Calculated properties

Calculations on layered hexagonal (held flat) AlN with Cr on 25% of the cation sites (stress-free, one quasi-random Al36Cr12N48 cell) with r2SCAN+rVV10 (remark: not checked against measurements; an electronic state is unsure) yield a lattice constant a of 3.339 Å and a c-axis length of 4.121 Å.
With DFT (r2SCAN), we obtain for a Zn atom (bonded to 4 O; 2.19 Å from the defect) at an O vacancy holding two H (charge +2; as one H on metal and a hydroxyl; the missing O was bonded to 2 In and 2 Zn; nearest metals In at 2.0 Å, In at 2.2 Å, Zn at 2.2 Å, Zn at 2.3 Å and Ga at 3.4 Å) in low-density a-InGaZnO₄ model with ρ = 5.24 g·cm⁻³ (remark: such values missed their lab check; a learned potential made the glass) a ⁶⁷Zn C_Q of 35.2 MHz and an EFG asymmetry parameter η of 0.65.
With transition-state theory on rev-vdW-DF2//r2SCAN+rVV10, we obtain for the reaction O-H* + MoF6 → O-MoF5* + HF on (0001)-oriented 4H-SiC whose topmost Si atoms each carry one OH (A = 0.98 nm², P = 10 Pa) (remark: this method missed its lab check on sticking probabilities; a higher saddle may lie on the way; on the hexagonally stacked one of this polytype's two terraces) a log10 of the reverse rate constant in s⁻¹ at 250 °C of 7.9 and a log10 of the reaction probability per surface collision at 250 °C of -6.8.
With HSE06 on r2SCAN geometries, we obtain for an In atom (bonded to 5 O; to 6 O without the defect; 2.42 Å from the defect) at an O vacancy (charge 0; the missing O was bonded to 3 In and 1 Zn; nearest metals In at 1.7 Å, In at 2.1 Å, Zn at 2.3 Å, In at 2.4 Å and Zn at 3.3 Å) in a-InGaZnO (In:Ga:Zn = 4:1:1) (remark: such values missed their lab check, which had only other elements; a learned potential made the glass; it may ionize in a larger cell) a ¹¹⁵In NQCC (C_Q) of -109 MHz.
With LDA on r2SCAN+rVV10 geometries, we obtain for a slab model of the orthorhombic Pca21 ZrO₂ (011) surface (free-standing, 8 cation layers) (1 × (2 Cl in place of one O) on each side of the 38 Å² cell, polar c-axis, sides named by the as-cut polarization direction) (remark: not checked against measurements) an energy of the uncleaved crystal above the bulk monoclinic phase (space group P21/c) of 40.1 meV per cation.
With scalar-relativistic r2SCAN, we obtain for an isolated pair of neutral Co and Cs atoms (lowest electronic state found, classical scattering by the repulsive part of the potential, Cs striking Co at rest, by laboratory energy) (remark: not checked against measurements) an elastic stopping cross section at 326 eV of 587 eV Å², an elastic stopping cross section at 977 eV of 1140 eV Å², an elastic stopping cross section at 3255 eV of 2130 eV Å² and an elastic stopping cross section at 9766 eV of 3390 eV Å².
Calculations on SiHMe(OEt)2 adsorbed on α-cristobalite SiO2(101) with 4.9 single silanols per nm² (coverage 0.61 per nm², intact) with HSE06-D3//r2SCAN+rVV10 (remark: the same calculation in r2SCAN+rVV10 missed its lab check) yield an E_slab+ads − E_slab − E_ads,free of -1.14 eV.
With DFT (r2SCAN), we obtain for a H–Ti defect pair (Hᵢ–Ti_{Hf}) in HfSiO₄ (#141) (charge +1, C1 symmetry, local vibrational mode: the 2nd highest of 4, a bend or wag of H across its bond to O) (remark: may lie within the host's longitudinal optical band) a harmonic vibrational frequency of 1166 1/cm.
With ωB97M-V/SMD//B3LYP-D4, we obtain for the second transition state (TS2) in the mechanism by which HF cleaves the Ge–O bond of Ge(OH)₃-OGeH₃ (a cluster representing GeO₂) in water (3 further explicit waters, etchant at 1 mol/L, associative path; at this point: H transfer) a Wiberg bond index of the Ge–O bond to the leaving group of 0.55, a q_IAO(central Ge) of 1.76 e and a charge of the departing O atom in the intrinsic atomic orbital basis of -0.87 e.
Calculations on the band of the symmetric Hf-Cl stretch of Cl bonded to Hf (one mode per cell) at the reacting site after the step HfCl4 → HfCl3* + Cl* on clean Al(111) surface (cell area 1.1 nm²) with DFT-PBEsol (remark: such values missed their lab check in r2SCAN+rVV10; the product may have lower forms) yield a harmonic frequency of 350 1/cm.
Calculations on SiH(NMe2)3 adsorbed on chlorinated monoclinic HfO2(-111), with 2.3 terminal Cl and 6.9 bridging Cl per nm² (molecular adsorbate, areal density 0.76 nm⁻²) with rev-vdW-DF2//r2SCAN+rVV10 (remark: not checked against measurements) yield an E_slab+ads − E_slab − E_ads,free of -0.58 eV.
With HSE06 on r2SCAN+rVV10 geometries, we obtain for NaCl-type Al₀.₆₇Sc₀.₃₃N with calcium substituting for 4.17% of the cations and oxygen for 4.17% of the anions (cell and ions relaxed to zero stress, single Al₃₀Sc₁₆Ca₂N₄₆O₂ SQS cell) (remark: not checked against measurements) a ΔE_v relative to wurtzite (anion alignment) of 0.70 eV and a conduction-band offset relative to the wurtzite phase, aligned at the anions of -0.78 eV.
With DD-r2SCAN, we obtain for a Ni-on-Ga substitution (Ni_{Ga}) in gallium nitride GaN (μ_tot(q = 0) = 3 μB, μ_tot(q = -1) = 2 μB) (remark: such values missed their lab check) a PL FWHM (0 K, electron capture, initial charge 0) of 0.46 eV and a luminescence band width at 0 K for capture of a hole by the defect with charge -1 of 0.44 eV.
Calculations on a Ni-on-B substitution (Ni_{B}) in h-BN (#194) with hybrid DFT (HSE06) (remark: this method missed its lab check) yield a highest stable charge state of 1 e.
Calculations on an O vacancy in amorphous In-Ga-Zn oxide (In:Ga:Zn = 3:2:1) (174-atom sample no. 3) with HISS (remark: a learned potential made the glass; not checked against measurements; corrected for the glass's own relaxation) yield a migration energy for long-range transport measured from the global-minimum site, charge state +2 of 1.42 eV.
With DFT (r2SCAN), we obtain for Sc substituting for Al at the coincidence interface of Al3Sc(111) with Ti(0001) (one antisite atom per 0.87 nm², matched at 1:4 surface cells, rotated by 0°, Ti strained by -1.6% and -1.6%) (remark: not checked against measurements; an idealized interface, with no sites tried inside the Ti) a minimum segregation energy over all sites, relative to a substitutional site in bulk Al₃Sc (negative if bound) of -0.14 eV.